* tetragonal Ru3ZnSi2 [P4/mmm], (101) surface plane, d_slab = 11.1 Å: vdW-DF-C09 (remark: doubtful: it includes the strain energy of another functional's geometry) surface energy 3.0 J/m2
* cubic TiW2 [Fd-3m], Hf_{Ti}, 1 out of 8: SCAN (remark: doubtful: it includes the strain energy of another functional's geometry) substitutional energy -0.4 eV